Formula & System & Theory & Remark & Result \\
\hline
dissociation of adsorbed MoO$_{2}$Br$_{2}$ into adsorbed MoO$_{2}$Br and Br on C$_{2}$H$_{5}$-precovered Mo(110) (3.6 C$_{2}$H$_{5}$ per nm²) & supercell area of 1.12 nm² & RPBE//rev-vdW-DF2 & the saddle has no imaginary mode on a rigid slab; the layer rearranges into a higher form than its reference, and a lower one may exist & apparent activation barrier, referenced to the gas-phase reactant -2.05 eV; change in transition-state energy from the clean surface, with both energies relative to the gas 1.02 eV \\
reaction N2H4* → 2 NH2* on Ru(0001) precovered with 1.9 (MeCp) per nm² & supercell area of 1.59 nm² & RPBE//rev-vdW-DF2 & any barrier to entering the layer is left out & apparent activation barrier, referenced to the gas-phase reactant 0.08 eV \\
the reaction RhCp(CO)2* → RhCp(CO)* + CO* on Rh(211) precovered with 11.2 H per nm² & 1.78 nm² cell & RPBE//rev-vdW-DF2 & - & apparent activation barrier, referenced to the gas-phase reactant -1.02 eV; change in transition-state energy from the clean surface, with both energies relative to the gas 1.43 eV \\
chd* → cyclo[CH$_{2}$CHCHCHCHCH]* + H* on Ir(111) with 5.8 CO nm⁻² preadsorbed & 1.03 nm² cell, chd: 1,3-cyclohexadiene & optB88-vdW//rev-vdW-DF2 & the same calculation in rev-vdW-DF2 missed its lab check on clean surfaces' barriers; the layer rearranges into a higher form than its reference, and a lower one may exist; any barrier to entering the layer is left out & apparent activation barrier, referenced to the gas-phase reactant -1.03 eV \\